When Cu2PtWO6 [R-3] (on the lattice of Cu2NiWO6) is calculated with PBEsol, the average distance from the Pt site to its 6 nearest neighbors is 1.995 angstrom.
When In3Cu5O4 [#5] (biaxially strained by +1.5% in the (100) plane) is calculated with PBE, the longest center-to-vertex distance in the Cu coordination polyhedron is 1.864 angstrom and the (100) out-of-plane strain is -2.131 %.
We ran PBEsol on In3GaPAs3 [#25] (+0.75% [100] uniaxial strain) and found that its lattice parameter along the a axis is 4.221 angstrom, its unit cell dimension b is 4.188 angstrom, its c-axis length is 11.85 angstrom, its density is 5.310 g/cm3, its avg. NN distance rNN is 2.547 angstrom and its shortest center-to-vertex distance in the Ga coordination polyhedron is 2.491 angstrom.
When TiTaCoAl3 [Amm2] is calculated with LDA, the mean atomic volume is 14.2 Å3/atom.
When LaScO3 [C2/m] (at 12 GPa) is calculated with LDA, the direction-averaged hole mass mh (harmonic mean) is 2.242 m_e.
When Sn6S3SeTe2 [#12] (in the Pb6S3SeTe2 lattice) is calculated with r²SCAN, the calculated electronic band gap is 0.00 eV.
When BiIn3O6 [#146] is calculated with MACE-MPA-0 (machine-learned potential) (remark: without LO-TO splitting), the highest Γ-point phonon frequency is 543 cm⁻¹.
When PtNi3Si4 [#146] is calculated with PBE, the mean atomic volume is 12.5 Å3/atom.